At the PBEsol level, the (100) surface of CaZn2Al2 in I4/mmm (4.1 Å film) shows a near-Fermi-level density of states (DOS, window half-width ≈ 0.2 eV) of 0.780 states/eV per atom. At the HSE06 level, a (010)-cut slab of Ag5Sn (~9 Å slab cut parallel to {110} of the cubic parent structure, with In occupying the outermost Ag sites) (remark: doubtful) shows a near-Fermi-level density of states (DOS, window half-width ≈ 0.2 eV) of 0.265 states/eV per atom. According to LDA, a (10-10) film of VNi3 (about 8 Å thick) has a near-Fermi-level density of states (DOS, window half-width ≈ 0.2 eV) of 0.750 states/eV per atom. At the LDA+SOC level, a (0001) film of AuCu2Sn4 (about 9 Å thick (on the ordered crystal's own axes), with Bi for the outermost Sn) shows a near-Fermi-level density of states (DOS, window half-width ≈ 0.2 eV) of 0.419 states/eV per atom. At the r2SCAN+SOC level, LaYBi in I4/mmm shows a near-Fermi-level density of states (DOS, window half-width ≈ 0.2 eV) of 0.979 states/eV per atom. According to HISS, the (001) surface plane of CaPtGe in P21/c (10.5 Å thick layer) has a near-Fermi-level density of states (DOS, window half-width ≈ 0.2 eV) of 0.368 states/eV per atom. At the PBEsol level, the (110) surface plane of MoMn2Ga in P4/mmm (4.2 Å thick layer) (remark: doubtful) shows a near-Fermi-level density of states (DOS, window half-width ≈ 0.2 eV) of 0.633 states/eV per atom, a degree of spin polarisation around EF of -24.77 % and a largest atomic spin magnetic moment of 1.937 Bohr magnetons. At the HSE06 level, the (11-20) surface plane of Y3AuZn2 in P-3m1 (12.5 Å thick layer) shows a near-Fermi-level density of states (DOS, window half-width ≈ 0.2 eV) of 0.615 states/eV per atom. According to PBEsol, the (110) surface plane of Ti2VIr3 in P4/mmm (8.0 Å thick layer) has a near-Fermi-level density of states (DOS, window half-width ≈ 0.2 eV) of 1.004 states/eV per atom. At the PBEsol level, the (110) surface plane of SrAu2Ge2 in P4/nmm (4.4 Å thick layer) (remark: doubtful) shows a near-Fermi-level density of states (DOS, window half-width ≈ 0.2 eV) of 0.523 states/eV per atom. According to PBEsol+D3(BJ), Au2GeBi2 in P-1 has a near-Fermi-level density of states (DOS, window half-width ≈ 0.2 eV) of 0.413 states/eV per atom. At the PBEsol level, the (100) surface plane of VGa3 in I4/mmm (9.2 Å thick layer) shows a near-Fermi-level density of states (DOS, window half-width ≈ 0.2 eV) of 0.652 states/eV per atom. According to vdW-DF-cx, the (110) surface plane of Pt3Ag7 in Pmm2 (4.6 Å thick layer) (remark: doubtful) has a near-Fermi-level density of states (DOS, window half-width ≈ 0.2 eV) of 0.722 states/eV per atom. According to HSE06, a (110)-cut slab of Ba5Mg4Ga (~9 Å slab cut parallel to {110} of the cubic parent structure, with Sn occupying the outermost Ga sites) has a near-Fermi-level density of states (DOS, window half-width ≈ 0.2 eV) of 0.796 states/eV per atom. At the HSE06 level, SrPt2ZnGe in I-4m2 shows a near-Fermi-level density of states (DOS, window half-width ≈ 0.2 eV) of 0.419 states/eV per atom. At the r2SCAN level, a (001)-cut slab of MoCoGe (ca. 14 Å thick, in the ordered crystal's own setting, outermost Mo sites occupied by Zr) (remark: doubtful: the cells may be in different spin or electronic states, so their differences needn't come from the stated change) shows a near-Fermi-level density of states (DOS, window half-width ≈ 0.2 eV) of 0.663 states/eV per atom. At the HSE06 level, a (110)-cut slab of Ba4Mg5Y (around 12 Å in thickness, indices relative to the ordered structure's axes) shows a near-Fermi-level density of states (DOS, window half-width ≈ 0.2 eV) of 0.922 states/eV per atom. At the HSE06 level, ordered Hf0.5Zr0.5Ga in I41md shows a near-Fermi-level density of states (DOS, window half-width ≈ 0.2 eV) of 0.358 states/eV per atom. At the MS-PBEl level, the (101) surface of HfPdZn4 in P4/mmm (11.5 Å film) shows a near-Fermi-level density of states (DOS, window half-width ≈ 0.2 eV) of 0.515 states/eV per atom. At the LDA level, ordered CdS0.2Se0.8 in Immm shows a near-Fermi-level density of states (DOS, window half-width ≈ 0.2 eV) of 0.345 states/eV per atom. According to r2SCAN, the (110) surface plane of Ba5Sr4Mg in P4/mmm (9.2 Å thick layer) (remark: doubtful) has a near-Fermi-level density of states (DOS, window half-width ≈ 0.2 eV) of 1.421 states/eV per atom. According to MS0, an isolated sheet of Sb3Se4 in R-3m (2-layer slab) has a near-Fermi-level density of states (DOS, window half-width ≈ 0.2 eV) of 0.380 states/eV per atom. At the BEEF-vdW level, the (10-11) surface plane of 2H-elemental silver (6.6 Å thick layer) shows a near-Fermi-level density of states (DOS, window half-width ≈ 0.2 eV) of 0.298 states/eV per atom. At the HSEsol+SOC level, TaNi2Al in Fm-3m shows a near-Fermi-level density of states (DOS, window half-width ≈ 0.2 eV) of 0.379 states/eV per atom and a mean carrier speed at the Fermi energy of 5.097 10⁵ m/s.